DFT results

compound & space group & functional & remark & result \\
\hline
half-Heusler PtScSb & #216 & r2SCAN shifted to the HSE06 gap & - & n_∞ 3.88; electronic part of the relative permittivity (ε_el) 15.1; n(589 nm) 4.93; direct-transition absorption onset at α = 1 × 10⁴ cm⁻¹ 1.33 eV; calculated absorption onset relative to the band gap 0.38 eV; direct-transition absorption onset at α = 10 × 10⁴ cm⁻¹ 1.68 eV \\
CaRa3F8 & #139 & r2SCAN shifted to the HSE06 gap & - & n_∞ 1.52; electronic part of the relative permittivity (ε_el) 2.32; n(589 nm) 1.53; long-wavelength birefringence 0.000; optical birefringence at 589 nm 0.000; V-number 92 \\
FeTeS & #31 & r2SCAN shifted to the HSE06 gap & - & n_∞ 3.95; electronic part of the relative permittivity (ε_el) 15.6; n(589 nm) 4.96; long-wavelength birefringence 0.413; optical birefringence at 589 nm 0.739; direct-transition absorption onset at α = 1 × 10⁴ cm⁻¹ 1.50 eV \\
NpSr3Na2S6 & #12 & r2SCAN+rVV10 shifted to the HSE06 gap & - & n_∞ 2.12; electronic part of the relative permittivity (ε_el) 4.51; n(589 nm) 2.21; long-wavelength birefringence 0.039; optical birefringence at 589 nm 0.052; V-number 16 \\
Sc3Na3GeO8 & #166 & r2SCAN shifted to the HSE06 gap & - & n_∞ 1.82; electronic part of the relative permittivity (ε_el) 3.30; n(589 nm) 1.85; long-wavelength birefringence 0.131; optical birefringence at 589 nm 0.141; V-number 40 \\
Sn2PaK3Te6 & #12 & r2SCAN+rVV10 shifted to the HSE06 gap & - & n_∞ 2.88; electronic part of the relative permittivity (ε_el) 8.29; n(589 nm) 3.68; long-wavelength birefringence 0.503; optical birefringence at 589 nm 1.281; direct-transition absorption onset at α = 1 × 10⁴ cm⁻¹ 1.91 eV \\
SnPb2CaCl8 & #10 & r2SCAN+rVV10 shifted to the HSE06 gap & - & n_∞ 1.98; electronic part of the relative permittivity (ε_el) 3.91; n(589 nm) 2.05; long-wavelength birefringence 0.045; optical birefringence at 589 nm 0.043; V-number 18 \\
C4H8Cl2GeO2 & #15 & r2SCAN+rVV10 shifted to the HSE06 gap & - & n_∞ 1.75; electronic part of the relative permittivity (ε_el) 3.06; n(589 nm) 1.78; long-wavelength birefringence 0.076; optical birefringence at 589 nm 0.084; V-number 34 \\
C11H14BrKN4O2Pt & #12 & r2SCAN+rVV10 shifted to the HSE06 gap & - & n_∞ 1.77; electronic part of the relative permittivity (ε_el) 3.14; n(589 nm) 1.82; long-wavelength birefringence 0.228; optical birefringence at 589 nm 0.256; V-number 24 \\
KFrBr2 & #166 & r2SCAN+rVV10 shifted to the HSE06 gap & - & n_∞ 1.65; electronic part of the relative permittivity (ε_el) 2.71; n(589 nm) 1.67; long-wavelength birefringence 0.008; optical birefringence at 589 nm 0.009; V-number 37 \\
PmNaCs2Cl6 & #225 & r2SCAN+rVV10 shifted to the HSE06 gap & 4f levels left out & n_∞ 1.67; electronic part of the relative permittivity (ε_el) 2.80; n(589 nm) 1.70; V-number 43; direct-transition absorption onset at α = 1 × 10⁴ cm⁻¹ 6.49 eV; calculated absorption onset relative to the band gap 0.14 eV \\
Ba6P3Br2Cl & #164 & r2SCAN+rVV10 shifted to the HSE06 gap & - & n_∞ 2.31; electronic part of the relative permittivity (ε_el) 5.34; n(589 nm) 2.67; long-wavelength birefringence 0.020; optical birefringence at 589 nm 0.049; direct-transition absorption onset at α = 1 × 10⁴ cm⁻¹ 1.88 eV \\
ZrPdF6 & #163 & r2SCAN shifted to the HSE06 gap & - & n_∞ 1.58; electronic part of the relative permittivity (ε_el) 2.50; n(589 nm) 1.60; long-wavelength birefringence 0.031; optical birefringence at 589 nm 0.035; V-number 42 \\
Ac2HoRb3Te6 & #12 & r2SCAN+rVV10 shifted to the HSE06 gap & - & n_∞ 2.36; electronic part of the relative permittivity (ε_el) 5.58; n(589 nm) 2.59; long-wavelength birefringence 0.124; optical birefringence at 589 nm 0.201; direct-transition absorption onset at α = 1 × 10⁴ cm⁻¹ 2.87 eV \\
(C3H5ON2)(NO3) & #9 & r2SCAN+rVV10 shifted to the HSE06 gap & - & n_∞ 1.68; electronic part of the relative permittivity (ε_el) 2.84; n(589 nm) 1.71; long-wavelength birefringence 0.289; optical birefringence at 589 nm 0.307; V-number 38 \\
VLiCs2O4 & #36 & r2SCAN shifted to the HSE06 gap & - & n_∞ 1.78; electronic part of the relative permittivity (ε_el) 3.16; n(589 nm) 1.81; long-wavelength birefringence 0.013; optical birefringence at 589 nm 0.015; V-number 36 \\